DFT results

Formula  Space group  Case  Method  Result
CdZnSnO₄  Pmma, orthorhombic  Cl substituting for O (5-fold site), 12.5% Cl doping  r2SCAN meta-GGA  a-axis length 6.546 Å; unit cell dimension b 3.359 Å; cell parameter along the c axis 8.822 Å; lattice volume change on a per-atom basis 7.214 %
Sr₂RuGa₆  P3̄, trigonal  Hg substituting for Ga, sublattice concentration 1/18  r2SCAN meta-GGA  a-axis length 6.051 Å; cell parameter along the c axis 5.842 Å; average bond length at the dopant site (3 nearest neighbors) 2.849 Å; lattice volume change on a per-atom basis 1.417 %
2H-niobium disulfide  P6₃/mmc, hexagonal  In substituting for Nb, sublattice concentration 1/8  rVV10  a-axis length 3.411 Å; cell parameter along the c axis 12.03 Å; average bond length at the dopant site (6 nearest neighbors) 2.641 Å; lattice volume change on a per-atom basis 2.433 %
SrMgZn₂Ge₂  P3̄m1, trigonal  -  DFT (PBEsol)  a-axis length 4.285 Å; cell parameter along the c axis 7.611 Å
K2LaYO4  P2/m  Sr substituting for K (site 2 of 2), 1 in 8  r2SCAN meta-GGA  a-axis length 6.226 Å; unit cell dimension b 3.567 Å; cell parameter along the c axis 6.455 Å; average bond length at the dopant site (6 nearest neighbors) 2.621 Å; lattice volume change on a per-atom basis -1.647 %
Y2C3N6  R-3c  -  r2SCAN meta-GGA  a-axis length 6.452 Å; cell parameter along the c axis 29.73 Å
Sn₃Ge₆Si  Cm, monoclinic  Pb substituting for Sn (site 1 of 3), sublattice concentration 1/9  r2SCAN meta-GGA  a-axis length 13.88 Å; unit cell dimension b 4.199 Å; cell parameter along the c axis 10.29 Å; average bond length at the dopant site (4 nearest neighbors) 2.674 Å; lattice volume change on a per-atom basis 0.640 %
Li3NbO4  I-43m  Sr substituting for Nb, 1 in 4  r2SCAN meta-GGA  a-axis length 8.600 Å; average bond length at the dopant site (3 nearest neighbors) 2.366 Å; lattice volume change on a per-atom basis 7.276 %
SrMgSi₄  P6/mmm, hexagonal  -  r2SCAN meta-GGA  a-axis length 4.488 Å; cell parameter along the c axis 6.719 Å; density 3.178 g/cc; mean distance to the closest neighbouring atom 2.666 Å; mean bond length at the Si site for 7-fold coordination 2.687 Å
Ba₂Bi  I4/mmm, tetragonal  -  r2SCAN meta-GGA  a-axis length 5.314 Å; cell parameter along the c axis 19.26 Å
HfSnO₄  Pmn2₁, orthorhombic  -  r2SCAN meta-GGA  a-axis length 3.204 Å; unit cell dimension b 9.588 Å; cell parameter along the c axis 4.798 Å
Pt8Au  I4/mmm  -  r2SCAN meta-GGA  a-axis length 8.388 Å; cell parameter along the c axis 3.970 Å
Ni6SbTe2  I4mm  Br substituting for Te (8-fold site), 1 in 8  r2SCAN meta-GGA  a-axis length 3.796 Å; cell parameter along the c axis 18.90 Å; average bond length at the dopant site (8 nearest neighbors) 2.647 Å; lattice volume change on a per-atom basis -0.150 %
HfZrV2S8  C2/m  -  r2SCAN+D3(BJ)  a-axis length 12.02 Å; unit cell dimension b 6.944 Å; cell parameter along the c axis 5.726 Å; density 4.363 g/cc; mean distance to the closest neighbouring atom 2.424 Å; β angle of the conventional unit cell 90.02 °
Ba2BiTaO6  C2/m  Ge substituting for Ta, 1 in 4  r2SCAN meta-GGA  a-axis length 10.39 Å; unit cell dimension b 6.014 Å; cell parameter along the c axis 6.054 Å; average bond length at the dopant site (6 nearest neighbors) 1.949 Å; lattice volume change on a per-atom basis -2.285 %
GaAl3Sb4  Amm2  Te substituting for Sb (next to 4 Al), 1 in 16  r2SCAN meta-GGA  a-axis length 4.383 Å; unit cell dimension b 8.736 Å; cell parameter along the c axis 12.32 Å; average bond length at the dopant site (4 nearest neighbors) 2.769 Å; lattice volume change on a per-atom basis 0.305 %